DFT results

We ran r2SCAN+rVV10 on CsCeAuS3 [P2_1/m, #11] and found that its average QTAIM charge of Cs is 0.82 e, its average QTAIM charge of Ce is 1.94 e, its average QTAIM charge of Au is 0.06 e and its average QTAIM charge of S is -0.94 e.

When TlGd(PO4)2 [I-4m2] is calculated with r²SCAN, the ⟨μ_spin(Gd)⟩ including induced moments is 7 μ_B.

We ran r²SCAN on Li2PbCeSe4 [P2/m, #10] and found that its average QTAIM charge of Li is 0.91 e, its average QTAIM charge of Pb is 0.95 e, its average QTAIM charge of Ce is 1.85 e and its average QTAIM charge of Se is -1.15 e.

We ran r²SCAN on Sc3Zn2Al4 [C2/m] and found that its product of resistivity and electron mean free path along the least favourable axis is 17.7 ×10⁻¹⁶ Ω m².

We ran r2SCAN+rVV10 on CsNpBr6 [R-3m, #166] and found that its calculated smallest valence-to-conduction band separation at the same k-point is 0.68 eV and its calculated band-gap energy (incl. SOC) is 0.77 eV.

When CaGa3Al [I4mm, #107] is calculated with r²SCAN, the ΔEf is -0.4 eV/atom.

We ran r2SCAN+rVV10 on La8GaSb5 [I-4, #82] and found that its nearest-neighbour La–Ga distance is 3.11 Å and its nearest-neighbour La–Sb distance is 3.21 Å.

We ran r²SCAN on Sc3Ag2Zn7 [R-3m, #166] and found that its width of the energy range where the principal components of Re ε differ in sign is 0.00 eV and its avg. Im ε_inter for λ from 800 to 2500 nm is 35.

We ran r2SCAN+rVV10 on Na3ThI7 [Cm, #8] and found that its EFG tensor eigenvalue Vzz for Th is 4.55 ×10²¹ V/m², its EFG asymmetry (Th) is 0.11, its Th quadrupolar coupling magnitude is 342 MHz and its max. NQR freq. (Th) is 102 MHz.

We ran r²SCAN on L12 LuAl3 and found that its EFG tensor eigenvalue Vzz for Lu is 0.00 ×10²¹ V/m², its EFG tensor eigenvalue Vzz for Al is 2.13 ×10²¹ V/m², its EFG asymmetry (Al) is 0.00, its Al quadrupolar coupling magnitude is 7.54 MHz and its max. NQR freq. (Al) is 2.26 MHz.

We ran r²SCAN on Ti6ZnAl5 [Cmmm, #65] and found that its ΔEf is -0.4 eV/atom.

When K3Tm2BiTe6 [C2/m] is calculated with r2SCAN+rVV10 shifted to the HSE06 gap, the n∞ is 2.70, the ε∞ is 7.27, the optical constant n at 589 nm is 3.05, the optical birefringence (λ → ∞) is 0.225, the birefringence (λ = 589 nm) is 0.376 and the Abbe number (νd) is 5.3.